Q: What does r²SCAN give for Ca2Ir3Sn (space group R-3m, #166)?
A: The zz component of the Ca electric-field-gradient tensor in its principal axis system is -0.82 ×10²¹ V/m², the ηQ(Ca) is 0.00, the absolute value of the nuclear quadrupole coupling constant of calcium is 0.812 MHz, the highest Ca NQR frequency is 0.174 MHz, the zz component of the Sn electric-field-gradient tensor in its principal axis system is -11.6 ×10²¹ V/m² and the ηQ(Sn) is 0.00.

Task: estimate the r²SCAN result for NbVWMo (space group F-43m, #216).
Answer: optical absorption per unit volume of a small spherical particle in water between 400 and 700 nm 11 μm²/μm³ and optical absorption per unit volume of a small spherical particle in water between 700 and 1350 nm 4.4 μm²/μm³